Calculated properties

With r2SCAN meta-GGA, we obtain for the (010) surface of TaVO₅ (P2₁/m) (t_film = 7.4 Å) an E_vac − E_CBM of 4.99 eV.
Calculations on MgAu2PbSn2 (R3m) with r2SCAN meta-GGA (remark: doubtful: it includes the strain energy of another functional's geometry) yield a ΔE_f of -0.25 eV per atom.
With r2SCAN meta-GGA, we obtain for the (010) surface of YPb₂TaO₆ (Amm2) (t_film = 9.3 Å) an ionization potential of 6.31 eV.
Calculations on phosphorus incorporated on the sulfur sublattice (site 7 of 7) in W₂V₂S₇Te (P3m1) (dopant: P, 4.76%) with PBE+D3(BJ) yield a N(E) within ~0.4 eV of E_F of 0.460 states/eV per atom, a degree of spin polarisation around E_F of -21.86 %, a total magnetic moment per cell of 4.32 Bohr magnetons and a largest atomic spin magnetic moment of 0.754 Bohr magnetons.
Calculations on the (11-20) surface of Hf₄Al₂CN (P-3m1) (t_film = 6.4 Å) with DFT (PBEsol) yield a workfunction of 3.34 eV.
Calculations on Zr₃CuPd₃Si₂ (P-62m) with WC (remark: doubtful: it includes the strain energy of another functional's geometry) yield an E_mix (ref. Zr₃Cu₄Si₂ and Zr₃Pd₄Si₂, both P31m) of -57.35 meV/atom.
Experiment gives YSi2 (phase not stated) a work function of 3.26 eV. With DFT (PBEsol), we obtain for the (11-20) surface of hexagonal yttrium disilicide (t_film = 4.1 Å) a workfunction of 4.36 eV.
Calculations on the (11-20) surface of SnSi₂Ge₃ (P3m1) (H-terminated 8.1 Å slab) with DFT (PBEsol) yield an ionization potential of 4.53 eV.